Computed values

At the rev-vdW-DF2 level, the elementary step CH2CHC(CCH)CHC* + O* → CHCHC(CCH)CHC* + OH* on Ru(10-15) (remark: not checked against measurements) shows a ΔrE for separately adsorbed species of 0.34 eV.

At the r2SCAN+rVV10//rev-vdW-DF2 level, the reaction RhO(cod)* → RhO* + cod* on Rh(211) (cod: 1,5-cyclooctadiene) (remark: this method puts whole depositions too far uphill; the slab's lower magnetic state isn't used) shows a ΔrE for separately adsorbed species of -0.44 eV.

At the RPBE//rev-vdW-DF2 level, the reaction CH3CH(CH2)NC(CH3)NC(CH2)CH3* → CH3C(CH2)NC(CH3)N* + CH3CHCH2* on Cu(111) (remark: not checked against measurements) shows a ΔrE for separately adsorbed species of -0.02 eV.

At the r2SCAN on r2SCAN+rVV10 geometries level, the reaction Si-Si + NH3 → Si-NH2 + H-Si of one molecule with one Si-Si bond in a-Si:H (10% H, H12Si108 cell) (at one 2.45 Å bond picked for a low product, with the attacked Si bonded to 1 H and 3 Si, and the leaving Si to 4 Si at angles of 109°, 119° and 122° to the bond) (remark: the same calculation in r2SCAN+rVV10 missed its lab check on reaction energies; a learned potential made the glass; some cells of the glass have a lower form; the energy may include a settling of the glass) shows a reaction energy ΔE referenced to the isolated molecule and the bare glass, negative if favorable of -1.45 eV.

According to optB88-vdW//rev-vdW-DF2, C2H2* dissociation to 2 CH* on the Al termination of Al3Ti(110) (remark: not checked against measurements) has a ΔrE for separately adsorbed species of 0.13 eV.

At the optB88-vdW//rev-vdW-DF2 level, breakdown of CH3NCH already adsorbed on cobalt (0001) into CH3N* and CH* (remark: not checked against measurements) shows a ΔrE for separately adsorbed species of -0.42 eV.

At the r2SCAN+rVV10//rev-vdW-DF2 level, the reaction cyclo[C(CH2CH3)(O)CHCHCHCHCH]* → PhEt* + O* on Mo(110) (PhEt: ethylbenzene) (remark: not checked against measurements) shows a ΔrE for separately adsorbed species of -1.88 eV.

At the optB88-vdW//r2SCAN+rVV10 level, the reaction MoCl5 → MoCl4* + Cl* at a full inhibitor layer of ethanol (bound by EtOH + OH* → C2H5O* + H2O; 5.4 per nm²), less one molecule per cell, on amorphous Al2O3 with 7.2 OH per nm² (1.11 nm² cell) (remark: not checked against measurements; a surface atom is drawn up, over an unknown barrier; one patch of a glass that a learned potential made; the slab has a lower form) shows an energy change of reaction from isolated reactants to adsorbed products of -0.22 eV.

According to r2SCAN+rVV10, the reaction NH3(g) → NH2* + H* (dissociative adsorption) at the two atoms of one dimer (bare Ge and bare Ge) on clean Si(001)-2×1 (2.36 nm² cell) (remark: not checked against measurements) has a reaction energy with the separated reactants as the zero of energy, to the product of -1.09 eV.

At the RPBE//rev-vdW-DF2 level, the surface reaction SiF2N(CH3)2_ads → N(CH3)2_ads + SiF2_ads on tetragonal WSi2(112), Si termination (remark: not checked against measurements) shows a ΔrE for separately adsorbed species of 0.11 eV.

According to r2SCAN+rVV10, the etch step *PtO + *O → PtO2(g) (the Pt is an adatom, and takes O from the terrace) on Pt(111) with 3.7 O per nm² on its terrace (1.07 nm² cell) (remark: not checked against measurements; its electronic state is in doubt) has an overall reaction energy to the desorbed products of 2.36 eV.

According to ωB97M-V//r2SCAN+rVV10, the reaction O-H* + Hf(OiPr)4 → O-Hf(OiPr)3* + iPrOH (Hf(OiPr)4 = tetraisopropoxohafnium) on amorphous SiO2 with 4.1 OH per nm² (1.45 nm² cell) (remark: not checked against measurements; one patch of a glass that a learned potential made; the slab has a lower form) has an energy change of reaction from isolated reactants to adsorbed products of -2.16 eV, an overall reaction energy, separated reactants to separated products of -1.22 eV and a desorption energy E_des of the gas-phase product of 0.94 eV.